| formula | symmetry | case | theory | calculated density [g/cm³] | cohesive energy (E_coh) [eV atom⁻¹] | DOS at the Fermi level [per eV per atom] |
|---|---|---|---|---|---|---|
| tetragonal GeScTe | P4/nmm | spin polarisation off | r²SCAN | 6.09 | 4.25 | 0.47 |